Simulation summary

When YThOsGa [Amm2] is calculated with r²SCAN, the Vzz(Os) is -34.8 ×10²¹ V/m², the Os-site field-gradient asymmetry parameter is 0.19, the Os quadrupolar coupling magnitude is 724 MHz and the maximum osmium nuclear quadrupole resonance (NQR) frequency is 364 MHz. When AuC2GeNb4 [P-6m2] is calculated with r²SCAN, the Vzz(Au) is -35.2 ×10²¹ V/m², the Au-site field-gradient asymmetry parameter is 0.00, the Au quadrupolar coupling magnitude is 465 MHz and the maximum gold nuclear quadrupole resonance (NQR) frequency is 233 MHz. We ran r²SCAN on TiIr2Pd [P4/mmm] and found that its Vzz(Ir) is 8.50 ×10²¹ V/m² and its Ir-site field-gradient asymmetry parameter is 0.44. When Ir4NbZn3 [P4/mmm] is calculated with r²SCAN, the Vzz(Ir) is -3.75 ×10²¹ V/m² and the Ir-site field-gradient asymmetry parameter is 0.29. When Ti5Pt [Cmmm] is calculated with r²SCAN, the Vzz(Pt) is 28.0 ×10²¹ V/m² and the Pt-site field-gradient asymmetry parameter is 0.10. We ran r²SCAN on AgAuZn [Imm2] and found that its Vzz(Au) is 6.58 ×10²¹ V/m², its Au-site field-gradient asymmetry parameter is 0.15, its Au quadrupolar coupling magnitude is 87.1 MHz and its maximum gold nuclear quadrupole resonance (NQR) frequency is 43.7 MHz. When Au3PtZn8 [Fmmm] is calculated with r²SCAN, the Vzz(Pt) is 18.2 ×10²¹ V/m² and the Pt-site field-gradient asymmetry parameter is 0.22. We ran r²SCAN on AuCa3Ge3 [C2/m] and found that its Vzz(Au) is 30.2 ×10²¹ V/m², its Au-site field-gradient asymmetry parameter is 0.13, its Au quadrupolar coupling magnitude is 399 MHz and its maximum gold nuclear quadrupole resonance (NQR) frequency is 200 MHz.